Simulation summary

crystal  space group  theory  remark  formation energy [eV atom⁻¹]
Li₂NbPO₆  R3̄, no. 148  HSE  -  -2.31
MgInZr₈Cu₂  I4/mmm, no. 139  r²SCAN-L  -  -0.14
FePd₂Al₃  P3̄m1, no. 164  GGA-PBEsol  not the ground state  -0.67
TiMoTe₄  Pmmn, no. 59  r²SCAN  doubtful: it includes the strain energy of another functional's geometry  -0.45
CdGaAsO  R3m, no. 160  r²SCAN  -  -0.85
CrCu₅  Cmmm, no. 65  r²SCAN  -  0.10
BeHgS₂  I4̄2d, no. 122  HSE  doubtful: it includes the strain energy of another functional's geometry  -0.66
Na₂Rb₂SSe  P4mm, no. 99  GGA-PBEsol  -  -0.82
Zn2PCl2  C2/m  r²SCAN  -  -0.88
IrGa₂  Fm3̄m, no. 225  optB88-vdW  -  -0.29
Hf3Ag2AuZn6  Immm  WC  doubtful: it includes the strain energy of another functional's geometry  -0.13
BiSb₃S₄O₄  Amm2, no. 38  MACE-MPA-0 (machine-learned potential)  -  -0.83
Li2TlGaSe4  I-4  SOGGA  doubtful: it includes the strain energy of another functional's geometry  -0.70
NaTlS  P3m1, no. 156  GGA-PBEsol  -  -0.65
Cs₂NbOCl₅  I4mm, no. 107  GGA-PBEsol  -  -1.93
Zr₂Ta₂C₃Si  Imm2, no. 44  BEEF-vdW  doubtful: it includes the strain energy of another functional's geometry  -0.41